Simulation summary

We ran r²SCAN on amorphous Mo56Fe27Zr11W6 (remark: a learned potential made the glass) and found that its density is 9.556 g/cm³, its mean coordination is 12.767, its mean bond length is 2.843 Å and its formation energy is 0.281 eV/atom. We ran r²SCAN+rVV10 on amorphous hafnium scandium lanthanum oxide (Sc/(Hf+Sc+La) = 0.23, La/(Hf+Sc+La) = 0.17) (remark: a learned potential made the glass) and found that its density is 7.686 g/cm³, its Young's modulus is 123.226 GPa, its mean coordination of the cations is 6.281, its mean bond length is 2.181 Å and its formation energy is -3.760 eV/atom. We ran r²SCAN+rVV10 on a-Se-Te-In (20 at.% Te and 8 at.% In, balance Se) (remark: a learned potential made the glass) and found that its density is 4.85 g/cm³. When amorphous Hf54Sr25Nb21 oxide is calculated with r²SCAN+rVV10 (remark: a learned potential made the glass), the density is 6.924 g/cm³, the Young's modulus is 85.770 GPa, the mean coordination of the cations is 6.182, the mean bond length is 2.201 Å and the formation energy is -3.463 eV/atom. We ran r²SCAN+rVV10 on amorphous Al58Hf25Si17 oxynitride with 19% N (remark: a learned potential made the glass) and found that its density is 5.067 g/cm³, its Young's modulus is 163.614 GPa, its mean coordination of the cations is 4.826, its mean bond length is 1.898 Å and its formation energy is -2.892 eV/atom. We ran r²SCAN+rVV10 on amorphous Nb58Si19Ti16Ge7 oxide (remark: a learned potential made the glass) and found that its density is 3.797 g/cm³, its Young's modulus is 72.975 GPa, its mean coordination of the cations is 5.032, its mean bond length is 1.878 Å and its formation energy is -2.843 eV/atom. When a-LaON (41.5 at.% La, 50.9 at.% O and 7.6 at.% N) is calculated with r²SCAN+rVV10 (remark: a learned potential made the glass), the density is 6.15 g/cm³. We ran r²SCAN+rVV10 on a-Te-Ge-Sb (32 at.% Ge and 5 at.% Sb, balance Te) (remark: a learned potential made the glass) and found that its density is 5.489 g/cm³, its Young's modulus is 22.891 GPa, its mean coordination is 2.780, its mean bond length is 2.730 Å and its formation energy is 0.050 eV/atom. When a-HfAlZrON (14.2 at.% Hf, 13.8 at.% Al, 11.4 at.% Zr, 37.5 at.% O and 23 at.% N) is calculated with r²SCAN+rVV10 (remark: a learned potential made the glass), the density is 6.59 g/cm³. When amorphous Si70P30 oxide is calculated with r²SCAN+rVV10 (remark: a learned potential made the glass), the density is 2.387 g/cm³, the Young's modulus is 65.573 GPa, the mean coordination of the cations is 4.051, the mean bond length is 1.601 Å and the formation energy is -2.720 eV/atom. We ran r²SCAN+rVV10 on amorphous Al72Ti19Mg9 oxide (remark: a learned potential made the glass) and found that its density is 3.306 g/cm³, its Young's modulus is 141.638 GPa, its mean coordination of the cations is 4.824, its mean bond length is 1.857 Å and its formation energy is -3.221 eV/atom. We ran a learned potential on a-SiAlON (22.6 at.% Si, 13.8 at.% Al, 59.2 at.% O and 4.5 at.% N) and found that its density is 2.485 g/cm³, its number density is 74.252 atoms/nm³ and its mean coordination of the cations is 4.093.